crystal; symmetry; system; theory; result; experiment
Al₄C₂Ge; R3m; at 6 GPa; DFT-PBE; "mass density 3.511 g/cm³; mean distance to the closest neighbouring atom 2.101 Å; relative volume change -5.924 %"; -
ZrHf₂TiS₈; C222; -; DFT-PBE; "mass density 4.509 g/cm³; mean distance to the closest neighbouring atom 2.475 Å; a-axis lattice constant 7.073 Å; b 11.07 Å; unit cell dimension c 7.077 Å; average distance from the S site to its 3 nearest neighbors 2.511 Å"; -
HgZnTe₂; P3m1; -; DFT-PBEsol; "mass density 6.938 g/cm³; mean distance to the closest neighbouring atom 2.685 Å; a-axis lattice constant 4.434 Å; unit cell dimension c 7.326 Å; average distance from the Te site to its 4 nearest neighbors 2.729 Å"; -
SnSi₂; Fm3̄m; at 3 GPa; DFT-PBEsol; "mass density 4.483 g/cm³; mean distance to the closest neighbouring atom 2.761 Å; shortest Sn–X distance (X any atom) 2.761 Å"; -
wurtzite SnC; -; -; DFT-PBE; "mass density 6.611 g/cm³; mean distance to the closest neighbouring atom 2.199 Å; a-axis lattice constant 3.591 Å; unit cell dimension c 5.880 Å; average distance from the Sn site to its 4 nearest neighbors 2.201 Å"; -
PtNiSi₄; R3̄m; -; DFT-PBEsol; "mass density 6.952 g/cm³; mean distance to the closest neighbouring atom 2.365 Å; a-axis lattice constant 3.955 Å; unit cell dimension c 38.73 Å; average distance from the Pt site to its 8 nearest neighbors 2.474 Å"; -
Nb₂Se₅; Pmm2; -; DFT-PBEsol; "mass density 5.407 g/cm³; mean distance to the closest neighbouring atom 2.455 Å; a-axis lattice constant 4.869 Å; b 9.265 Å; unit cell dimension c 7.906 Å; Se-site bond distance averaged over the first neighbor shell 2.512 Å"; -
HfSnPt2S8; C2/m; -; DFT-PBE; "mass density 5.857 g/cm³; mean distance to the closest neighbouring atom 2.443 Å; a-axis lattice constant 12.13 Å; b 7.242 Å; unit cell dimension c 7.392 Å; β (conventional cell) 124.5 °"; -
Sr₂BiNbO₆; P4/mmm; -; DFT-PBE; "mass density 6.111 g/cm³; mean distance to the closest neighbouring atom 2.245 Å; a-axis lattice constant 4.278 Å; unit cell dimension c 8.508 Å; average distance from the Bi site to its 6 nearest neighbors 2.204 Å"; -
body-centered cubic W; -; -; DFT-PBEsol; "mass density 19.43 g/cm³; mean distance to the closest neighbouring atom 2.733 Å; a-axis lattice constant 3.156 Å; average distance from the W site to its 8 nearest neighbors 2.733 Å"; density 19.26 g/cm³ (polycrystal, rolled sheet, recrystallised), a = 3.165 Å (cubic, 293 K, asymmetric X-ray film method)
Sr2TiBiO6; P4/mmm; -; DFT-PBE; "mass density 6.038 g/cm³; mean distance to the closest neighbouring atom 2.173 Å; a-axis lattice constant 4.176 Å; unit cell dimension c 8.326 Å; average distance from the Bi site to its 6 nearest neighbors 2.147 Å"; -
ScAl2N3; Cm; -; DFT-PBE; "mass density 3.279 g/cm³; mean distance to the closest neighbouring atom 1.930 Å; a-axis lattice constant 11.76 Å; b 3.260 Å; unit cell dimension c 7.654 Å; β (conventional cell) 103.3 °"; -